DFT results

compound  space group  case  theory  remark  work function [eV]  experimental value
Fe-Sn compound Fe3Sn  P63/mmc  (0001) surface plane, 4.3 Å film  r²SCAN  -  4.57  -
Zr2NbMoC4 (zirconium niobium molybdenum carbide)  C2/m  (010) surface plane, 4.8 Å film  GGA-PBE  -  3.69  -
Hf-Sn compound HfSn  P213  (001) surface plane, 5.6 Å film  GGA-PBEsol  -  4.00  -
TaSiC2  P63mc  (10-10) surface, 13.9 Å film  GGA-PBE  -  4.03  -
Ta-Ga-Al compound TaGa2Al  -  (100) film, about 8 Å thick, with Tl for the outermost Al  GGA-PBEsol  -  4.42  -
PdTa2S2Se4  C2/m  sheet, 2 layers  PBE+D3(BJ)  -  5.28  -
cuprostibite (Cu2Sb)  -  (100) surface plane, 7.9 Å film  vdW-DF2  -  4.69  -
(0001)-oriented hexagonal WSi2 surface  P6222  4.4 Å film  GGA-PBEsol  -  4.40  WSi2 (I4/mmm): work function 4.62 eV
W2MoSi6 (tungsten molybdenum silicide)  C2/m  (100) surface plane, 7.8 Å film  GGA-PBEsol  -  4.53  -
(11-20)-oriented ScTe2Sb3Se surface  R3m  6.2 Å film  r²SCAN+D3(BJ)-ATM  -  4.80  -
Ti-Cu-Al compound TiCuAl  P3m1  (11-20) surface plane, 6.9 Å film  r²SCAN  -  3.71  -
(110)-oriented MoSi2-type Cr2Al surface  -  10.3 Å film  GGA-PBEsol  doubtful  4.97  -
(110)-oriented WGeSi surface  P4/mmm  4.6 Å film  GGA-PBEsol  -  4.69  -
NbO (niobium oxide)  Pm-3m  (110) surface plane, 4.0 Å film  LDA  -  2.92  -
Hf2TiC3  Immm  (001) surface, 9.6 Å film  GGA-PBE  -  2.82  -
HfTiSi2  Pmc21  (010) surface, 5.1 Å film  GGA-PBE  -  4.12  -